Simulation summary

hexagonal Ba3Sb2P (space group No. 189) by PBEsol → bulk modulus 34 GPa
PbCdSe2 (space group R3m), neutral Cd vacancy, 28-atom cell by r2SCAN+rVV10 → mean outward shift of the defect site's first shell of neighbours 0.042 Å, largest shift of a host atom 1.133 Å
orthorhombic LaYO3 (space group Pnma), Ba substituting for Y, 25% Ba by r2SCAN+D3(BJ)-ATM → net spin moment of the cell 1 μB, largest spin moment on one atom 0.499 μB
cubic Ti2Ni (space group No. 227), Pt at the Ni position (Pt_Ni), on 1 of 8 sublattice sites by PBEsol → density of states within about 0.4 eV of the Fermi level 1.432 states/eV per atom
triclinic In4Ga3As2Sb5 (space group No. 1), neutral As vacancy defect (v_As) (next to 4 Ga and 2 In), 28-atom supercell, referenced to the pure elements by GAM (remark: doubtful: it includes the strain energy of another functional's geometry) → formation energy -0.2 eV
monoclinic ordered GaTe0.375Se0.625 (space group No. 8), 2D form, 2-layer stack by PBEsol+D3 (remark: doubtful) → ionization potential 5.5 eV
scheelite LuVO4, Y at the Lu position (Y_Lu), on 1 of 4 sublattice sites by r2SCAN+D3(BJ)-ATM → substitution energy -0.2 eV
monoclinic ordered Cd0.125Zn0.875Te (space group No. 8), In at the Zn position (In_Zn) (site 6 of 7), on 1 of 21 sublattice sites by LDA → calculated widest gap near the Fermi level 0.567 eV, calculated gap between filled and empty levels 0.000 eV
monoclinic BaPdO3 (space group No. 12) by r2SCAN+rVV10 (remark: doubtful) → electron effective mass 1.10 m_e
orthorhombic BaCa2Au2 (space group No. 36) by r²SCAN (remark: doubtful) → density of states within about 0.2 eV of the Fermi level 0.679 states/eV per atom
Ta5W4Ru (space group P4/mmm) by HSE12s → calculated band gap 0.0 eV
monoclinic KHO (space group No. 14), (0 1 0) surface plane, d_slab = 3.9 Å by HSEsol → calculated smallest direct gap 4.417 eV
hexagonal AuInBi (space group No. 186), (10-10) surface plane, d_slab = 7.8 Å by LDA (remark: doubtful: it includes the strain energy of another functional's geometry) → surface energy 0.6 J/m2
tetragonal antiperovskite Li2HOCl by SevenNet-l3i5+D3(BJ) (machine-learned potential) (remark: without LO-TO splitting) → highest zone-center phonon 3715 cm-1
rhombohedral PbSnTe2 (space group No. 160) by HSE06 → volume 35 Å³/atom
monoclinic Cr2MnZnF8 (space group No. 12) by PBEsol+DMFT (remark: not the ground state) → largest lasting moment of a d shell in the paramagnet 4.925 μB, largest instantaneous moment of a d shell 4.932 μB